Calculated properties

compound  symmetry  system  functional  remark  result
wolframite-type MnMoO4  P2/c  -  r2SCAN+U, Reuss's bound at 300 K  -  B_Reuss at 300 K at the r2SCAN+U level 120.5 GPa
KMo₃S₃  No. 176  wavelength: 633, thickness: 10  r2SCAN+rVV10, from the optical spectrum  -  Drude plasma frequency 1.89 eV
rock-salt ScP  Fm-3m  -  Meep, on r2SCAN  -  extinction ratio of the wire-grid polariser at a wavelength of 248 nm 31.8 dB; wire grid polarizer transmission (248 nm) 45 %
RbAs  No. 19  -  r2SCAN+rVV10  -  density ρ 3.94 g/cm³; E_compound − E_competing phases -22 meV per atom; E_coh 2.52 eV atom⁻¹
DySb₃S₆  No. 11  -  r2SCAN+rVV10 with independent particles and HSE06's gap, where absorption reaches 1 per μm  0.48 eV above the gap  E(α = 1 μm⁻¹) 2.00 eV
SrGd₂O₄  No. 62  temperature: 300, mass of: Sr, mass: 137.3  Boltzmann equation in the hybrid HSE06, with Sr's mass set to 137.3  without scattering by spins  HSE06 phonon thermal conductivity in the b direction at 300 K from Boltzmann transport theory with one element's mass artificially altered 3.85 W m⁻¹ K⁻¹; c-axis lattice thermal conductivity κ_l at T = 300 K from Boltzmann transport with the HSE06 hybrid functional and a modified mass for one element 1.60 W m⁻¹ K⁻¹
LaRh₅As₂  No. 71  -  phonons alone in r2SCAN, at 300 K  -  conduction-electron mean free path at 300 K calculated with r2SCAN plus any correction for spin-orbit interaction 5.2 nm; phonon contribution to the electrical resistivity at 300 K 36.85 μΩ·cm
LaRhI  No. 164  temperature: 30  Boltzmann equation in r2SCAN+rVV10  without scattering by electrons  average κ_L at 30 K (BTE, r2SCAN) 44.57 W m⁻¹ K⁻¹; lattice contribution to the thermal conductivity along the least conducting axis at 30 K, calculated by solving the BTE with the r²SCAN functional 8.81 W m⁻¹ K⁻¹; max/min LTC anisotropy at 30 K (DFT-r2SCAN + BTE) 7.08
K₅AgO₂S  No. 123  -  BSE on r2SCAN  -  sulfur K-edge XANES linear dichroic signal 0.17 Mb; Bethe-Salpeter exciton binding energy E_b of the first S 1s absorption peak -1.5 eV
Ba3V2O8  R-3m  -  r2SCAN  -  ε_∞ 3.68; lowest optical phonon frequency at Γ 41 1/cm; max. Gamma-point phonon frequency (incl. LO/TO splitting) 934 1/cm
MgZn₄Te₅  No. 156  -  r2SCAN+rVV10  -  volume per atom 29.1 Å³ per atom
In₆WO₁₂  No. 148  -  an optimally tuned hybrid with spin-orbit coupling  -  calculated VBM–CBM gap 4.07 eV
Tm₂Sn₂O₇  No. 227  -  HSE06  4f levels left out  calculated minimum direct band gap 4.50 eV
Ba2MnZn2Sb2O2  I4/mmm  -  r2SCAN  the magnetic order is undecided  magnetic moment per atom 0.55 μB/atom
Bi₂In₄O₉  No. 55  (100) surface plane  r2SCAN  -  ionization energy 4.95 eV
Hf₄CuSi₄  No. 12  -  r2SCAN  -  ΔH_f -0.79 eV atom⁻¹
Sb₂TeI  No. 166  -  r2SCAN+rVV10  -  elastic shear modulus 13 GPa; tensile modulus 32 GPa
Ca2C  P4/mmm  -  r2SCAN  -  phonon-limited resistivity at 300 K along the most conductive direction (r2SCAN, with any spin-orbit correction) 22.82 μΩ·cm
La₂Ga₂Se  No. 166  -  anisotropic Eliashberg theory in r2SCAN  -  T_c (anisotropic Eliashberg, r2SCAN, any SOC correction included) 0.0 K
LaPN₂  No. 15  -  r2SCAN  -  incompressibility 84 GPa
NaAcS₂  No. 141  -  HSE06  -  ΔH_f -2.02 eV atom⁻¹
Sb₁₀Te₃  No. 166  -  a sum over the Fermi surface (r2SCAN on r2SCAN+D4's structure, without spin-orbit coupling)  -  average unscreened plasma frequency 1.26 eV; minimum directional plasma frequency 0.90 eV; maximum plasma frequency over all directions 1.41 eV; plasma energy along the a direction 1.41 eV; unscreened plasma frequency along b 1.41 eV; Drude plasma frequency for E ∥ c 0.90 eV
Mg4Te3S  R3m  -  DD-r2SCANH with spin-orbit coupling  -  calculated VBM–CBM gap 3.18 eV
Y₅S₆  No. 12  -  r2SCAN+rVV10  -  spectral width of the transparent region above the lowest plasmon frequency 1.14 eV; spectral bandwidth of optical hyperbolicity 0.00 eV; C* value in CIELAB colour space 56; L* value 51; redness (a*) 44; CIELAB yellow-blue coordinate b* 35